Calculated properties

Crystal	Space group	System	Method	Remark	Result
In3GaN4	#166	-	r²SCAN	-	unit-cell edge length a 3.222 Å; c-axis length 31.65 Å
MnAuCuAl	F-43m	(110) surface, 4.3 Å film	r²SCAN	-	net spin moment 1.1 μ_B/atom
Mg5Rh4In	#123	-	BEEF-vdW	-	density of states within about 0.4 eV of the Fermi energy 0.523 states/eV per atom
MgCdZnSe3	#8	neutral selenium vacancy (V_{Se}) (next to 1 Cd, 1 Mg and 2 Zn), supercell of 36 atoms	HSE	-	theoretical widest gap in the density of states around EF 2.378 eV; theoretical E_gap (HOMO-LUMO) 2.378 eV
CuAl11	C2/m	-	GGA-PBEsol	-	atomic volume 16 Å³ per atom
Ba3Ca3AsP5	#146	-	HSE	-	atomic volume 29 Å³ per atom
YAu2In	-	(110) surface slab, thickness ≈ 7 Å	HISS	-	theoretical band-gap energy 0.0 eV
MgZnS2	#122	(110) face, 9.8 Å thin film	PBEsol+D3(BJ)	-	EA 3.4 eV
K2CdSbH	#11	(100) face, 7.1 Å thin film	HSEsol	-	theoretical min. direct gap 1.254 eV
HfRh4NiZn2	#123	neutral zinc vacancy (V_{Zn}) (site 2 of 2), 32-atom supercell, referenced to the pure elements	PET-OMat-S (machine-learned potential)	-	defect formation energy 2.7 eV
VCo8	I4/mmm	-	r²SCAN	doubtful	density of states within about 0.4 eV of the Fermi energy 0.806 states/eV per atom; DOS spin polarization near EF -60.01 %; maximum atom-resolved spin moment 1.770 Bohr magnetons
MgAu8Al2	#12	(110) face, 7.7 Å thin film	HSEsol	-	theoretical band-gap energy 0.0 eV
InGaSe3	#12	atomically thin sheet, number of layers: 1	rVV10	-	theoretical min. direct gap 1.027 eV
TiPtAu	#107	neutral platinum vacancy (V_{Pt}), supercell of 27 atoms	HSE	doubtful: the average over energy may be far from the value at the Fermi level itself, and can even change the other way	density of states within about 0.4 eV of the Fermi energy 0.308 states/eV per atom
chalcopyrite CdGeAs2	-	-	LDA	-	atomic volume 24 Å³ per atom
RuCo2Ni2	C2/m	(100) surface, 3.6 Å film	HISS	-	theoretical band-gap energy 0.0 eV
Y3C	R-3m	-	PET-OMAD-S (machine-learned potential)	-	atomic volume 25 Å³ per atom
MoN	P3m1	Cd substituting for Mo, 1 in 18	r²SCAN	-	substitution energy 1.9 eV
AcPtI	-	bromine substitutional on iodine (Br_{I}) in a sheet, 12.5% Br doping	HSE12	-	EA 4.0 eV
TiTaC2	#164	(10-10) face, 6.3 Å thin film	GGA-PBEsol	-	specific surface energy 4.1 J m⁻²
SiO2	#12	nitrogen substitutional on oxygen (N_{O}) (site 2 of 8), 1 out of 24	r²SCAN	-	net spin magnetic moment per cell 1 Bohr magnetons; maximum atom-resolved spin moment 0.609 Bohr magnetons
SrCaO2	P4/mmm	P substituting for O (next to 2 Ca and 4 Sr), 1 in 16	GGA-PBEsol	-	net spin magnetic moment per cell 1 Bohr magnetons; maximum atom-resolved spin moment 0.517 Bohr magnetons
Ru2CoCuAl2	P4/mmm	-	LDA	-	density of states within about 0.2 eV of the Fermi energy 1.088 states/eV per atom
BaAl	#166	thallium substitutional on aluminum (Tl_{Al}), 1 out of 14	r²SCAN	-	substitution energy -0.2 eV
Ta5Ru3	P4/mmm	(110) surface, 6.7 Å film	r²SCAN	-	avg. NN distance rNN 2.656 Å; slab thickness between the outermost nuclei 4.649 Å; shortest nearest-neighbor distance 2.586 Å
Sn6GeSi9	#8	neutral tin vacancy (V_{Sn}) (site 1 of 6), supercell of 48 atoms	GGA-PBEsol	-	maximum host-atom displacement 2.352 Å
In4NP2As	Pm	neutral In vacancy (site 1 of 4), 32-atom cell	HSE	-	theoretical E_gap (HOMO-LUMO) 0.000 eV
Pd6AlSn2	#189	(10-10) face, 18.2 Å thin film	GGA-PBEsol	-	specific surface energy 1.4 J m⁻²
Sr2CaAu	#63	sodium substitutional on calcium (Na_{Ca}), 1 out of 6	r²SCAN	-	unit-cell edge length a 4.239 Å; lattice parameter b 13.94 Å; c-axis length 10.39 Å; ⟨dNN⟩ (dopant site, 2-fold coordination) 3.082 Å; per-atom volume change ΔV/V0 -0.743 %
HfPtSi	#62	manganese substitutional on platinum (Mn_{Pt}), 1 out of 8	r²SCAN	-	unit-cell edge length a 6.539 Å; lattice parameter b 3.884 Å; c-axis length 7.532 Å; ⟨dNN⟩ (dopant site, 12-fold coordination) 2.796 Å; per-atom volume change ΔV/V0 -0.372 %
Mg2Zn3O5	#8	manganese substitutional on zinc (Mn_{Zn}) (site 1 of 2), 1 out of 9	optB88-vdW	-	net spin magnetic moment per cell 5 Bohr magnetons; maximum atom-resolved spin moment 4.366 Bohr magnetons
HfGe5N8	#166	neutral nitrogen vacancy (V_{N}) (next to 3 Ge and 1 Hf), 28-atom supercell, referenced to the pure elements	AM05	doubtful: it includes the strain energy of another functional's geometry	defect formation energy 1.6 eV